amorphous SiO2 with 4.1 Si-CH3 groups/nm², O atom (in a molecule with no bond to the surface; bonded to C; one of 6 alike) of intact adsorbed dicobalt hexacarbonyl tert-butylacetylene, adsorption density 0.69 nm⁻² by HSE06 ΔSCF on r2SCAN+rVV10 geometries (remark: not checked against measurements; one small patch, and a learned potential made the glass) → core-level O 1s binding-energy shift (relative to O bonded to C in gaseous CCTBA) -1.02 eV
a-InGaZnO (In:Ga:Zn = 2:1:1), O atom (bonded to 3 In and 1 Zn; 3.83 Å from the defect) at interstitial H (charge +1; as a hydroxyl; nearest metals Ga at 2.4 Å, In at 2.5 Å, Zn at 2.6 Å, In at 2.6 Å and Zn at 3.0 Å) by DFT (r2SCAN) (remark: not checked against measurements; a learned potential made the glass; without the cell's charged background, about 0.2 eV higher per unit of positive charge; with the core hole its sign may differ) → initial-state ΔBE(O 1s) vs. the O mean in the defect-free film -0.09 eV, O 1s binding energy shift without final-state effects, relative to the same atom in the absence of the defect -0.04 eV
SiH3N(CH3)2 adspecies on the Si termination of C54 TiSi2(111) by rev-vdW-DF2 (remark: this method missed its lab check; some starts fell apart, so it may be short-lived) → adsorption energy, with more negative values meaning stronger binding -1.03 eV, formation energy w.r.t. CH4(g) + NH3(g) + SiH4(g) + H2(g) 0.59 eV
ZrO2 (polar orthorhombic Pca2₁) doped with Mg on 3.12% of the cation sublattice and charge-balanced by vacancies on 1.56% of O sites, epitaxially strained to the (111) plane of the polar phase at +1% biaxial strain, in its own lowest-energy orientation, single Zr31MgO63 SQS by r2SCAN+rVV10 → V per cation 34.30 Å^3, mean biaxial stress (tension positive) 3.5 GPa
the reaction Cu(hfac)(cod)* + H* → Cu(cod)* + Hhfac* on Cu(111), Hhfac: hexafluoroacetylacetone (enol), cod: 1,5-cyclooctadiene, hfac: hexafluoroacetylacetonate by optB88-vdW//rev-vdW-DF2 (remark: this method puts whole depositions too far uphill) → surface reaction energy ΔE, each adsorbate in its own cell 0.10 eV
anatase TiO2 with 1 Pb for Ti and 1 O vacancy in 16 formula units, lowest arrangement found, stress-free, space group Pm, the ideal anatase cell's axes a ≤ b by DFT (PBEsol) (remark: the same calculation in r2SCAN+rVV10 missed its lab check; the cell is polar, so this may be a frozen ferroelectric's response) → a-axis soft-mode frequency 247 1/cm, soft-mode frequency (E ∥ b) 20 1/cm, soft TO mode frequency for E ∥ c 325 1/cm, relative contribution of the soft mode to the lattice dielectric constant along a 0.14, soft-mode fraction of the ionic dielectric constant along b 0.81, ratio of the soft-mode dielectric strength to the ionic permittivity along c 0.22
AlN [F-43m, cubic], (111) lamella of four hexagonal-stacked layers, two-interface total by LDA on r2SCAN geometries → change in electron potential energy across the fault in the direction of the cation face 0.977 eV
amorphous Al2O3 with 7.2 OH per nm², reaction O-H* + MoO2Cl2 → O-MoO2Cl* + HCl at a full inhibitor layer of butylphosphonic acid (bound by BuPO3H2 + OH* → PC4H10O3* + H2O; 5.4 per nm²), less one molecule per cell,, 1.11 nm² cell, gas at 10 Pa by transition-state theory on r2SCAN+rVV10 (remark: not checked against measurements; a higher saddle may lie on the way; one patch of a glass that a learned potential made; the reference layer relaxed to a lower form; the slab has a lower form; with estimated vibrations) → log10(A / s⁻¹) for the reaction from the adsorbed state at 400 °C 13.2, log10 of the rate constant from the adsorbed state in s⁻¹ at 400 °C 6.5